the (100) Zr2Pt2Ga surface (C2/c) (13.3 Å thick layer) was studied in LDA (remark: doubtful: it includes the strain energy of another functional's geometry), where its surface energy equals 2.4 J/m².
Within HSE06, the (001) ZrMoGe surface (Pnma) (4.1 Å thick layer) (remark: doubtful: it includes the strain energy of another functional's geometry) is found to have a surface energy of 2.5 J/m².
the (010) ordered In0.4Al0.6As surface (Cm) (6.2 Å thick layer) was studied in PBEsol, where its surface energy equals 0.7 J/m².
Within r²SCAN+SOC, the (001) CeRuSn surface (C2/m) (19.2 Å thick layer) (remark: doubtful: it includes the strain energy of another functional's geometry) is found to have a surface energy of 1.2 J/m².
the (111) MnIr3 surface (Pm-3m) (8.7 Å thick layer) was studied in PBEsol, where its surface energy equals 2.7 J/m².
The (010) surface of RbKAu2 (Amm2) (7.0 Å film) was studied in PBEsol (remark: doubtful: the cells may differ in a second way, such as a distortion that only some of them made, so their differences needn't come from the stated change), where its surface energy equals 0.4 J/m².
Within PET-OMat-S (machine-learned potential), the (110) MnAgAl2 surface (P4/mmm) (7.9 Å thick layer) is found to have a surface energy of 1.4 J/m².
The (110) surface of Pb2Sn4S3Se3 (P2/m) (3.6 Å film) was studied in r2SCAN, where its surface energy equals 0.4 J/m².
the (010) TaV2N surface (C2/m) (6.5 Å thick layer) was studied in PBEsol, where its surface energy equals 2.6 J/m².
Within TM, the (11-20) Ga2BP3 surface (P3m1) (5.4 Å thick layer) (remark: doubtful: it includes the strain energy of another functional's geometry) is found to have a surface energy of 0.8 J/m².
Within PET-OMAD-S (machine-learned potential), the (100) Ag3Al surface (C2/m) (4.0 Å thick layer) is found to have a surface energy of 1.2 J/m².
Within LDA, the (010) Cu2HgGeSSe3 surface (Cm) (12.1 Å thick layer) (remark: doubtful: it includes the strain energy of another functional's geometry) is found to have a surface energy of 0.7 J/m².
Within HSE06, the (001) surface of RbSnCl3 (P21/m) (7.8 Å film) is found to have a surface energy of 0.0 J/m².
Within SOGGA, the (010) surface of In2Al3P3As2 (Cm) (6.1 Å film) (remark: doubtful: it includes the strain energy of another functional's geometry) is found to have a surface energy of 0.8 J/m².
Within r2SCAN, the (10-10) surface of Ca2Au3Zn6 (P-62m) (6.6 Å film) is found to have a surface energy of 1.0 J/m².
Within LDA, the (110) L10 FeNi surface (P4/mmm) (7.0 Å thick layer) (remark: doubtful: it includes the strain energy of another functional's geometry) is found to have a surface energy of 3.4 J/m².
the (010) Cu2AsSe2S surface (Cmc2_1) (3.7 Å thick layer) was studied in r2SCAN, where its surface energy equals 0.2 J/m².
the (100) ordered InP0.6Sb0.4 surface (C2) (4.8 Å thick layer) was studied in PBEsol, where its surface energy equals 0.8 J/m².
The (010) surface of Zr6IrCu5 (Cmmm) (20.4 Å film) was studied in HISS (remark: doubtful: it includes the strain energy of another functional's geometry), where its surface energy equals 1.8 J/m².
the (001) Pt8PdAl2 surface (C2/m) (11.9 Å thick layer) was studied in optB88-vdW (remark: doubtful: it includes the strain energy of another functional's geometry), where its surface energy equals 2.0 J/m².
Within PET-OMAD-S (machine-learned potential), the (100) LaPt2Ge surface (Pnma) (7.6 Å thick layer) is found to have a surface energy of 1.2 J/m².
Within HSE06, the (11-20) Nb2BAs surface (P6_3/mmc) (5.0 Å thick layer) (remark: doubtful: it includes the strain energy of another functional's geometry) is found to have a surface energy of 2.8 J/m².
the (010) Sr2CaP4 surface (Fdd2) (8.6 Å thick layer) was studied in HSE06, where its surface energy equals 0.5 J/m².
Within optB88-vdW, the (110) surface of PtCuAl (F-43m) (4.1 Å film) (remark: doubtful: it includes the strain energy of another functional's geometry) is found to have a surface energy of 1.3 J/m².
Within WC, the (010) Au2GaTe3 surface (Cc) (19.7 Å thick layer) (remark: doubtful: it includes the strain energy of another functional's geometry) is found to have a surface energy of 0.4 J/m².
Within r2SCAN, the (100) Ta8W surface (I4/mmm) (19.6 Å thick layer) is found to have a surface energy of 2.7 J/m².
the (010) RbAu2AsS4 surface (I222) (11.8 Å thick layer) was studied in r2SCAN, where its surface energy equals 0.1 J/m².
the (010) La6NO5 surface (C2/m) (5.4 Å thick layer) was studied in r2SCAN, where its surface energy equals 1.3 J/m².
the (11-20) LiUO3 surface (R3c) (5.4 Å thick layer) was studied in CHGNet 0.3.0 (machine-learned potential), where its surface energy equals 0.7 J/m².
The (11-20) surface of K4BeP2 (R-3m) (13.8 Å film) was studied in vdW-DF3-opt1 (remark: doubtful: it includes the strain energy of another functional's geometry), where its surface energy equals 0.4 J/m².
the (100) V4WRu surface (Cmmm) (4.2 Å thick layer) was studied in r²SCAN+SOC, where its surface energy equals 3.1 J/m².
the (010) Mn2Ta2O7 surface (C2/m) (8.9 Å thick layer) was studied in r2SCAN (remark: not the ground state), where its surface energy equals 0.7 J/m².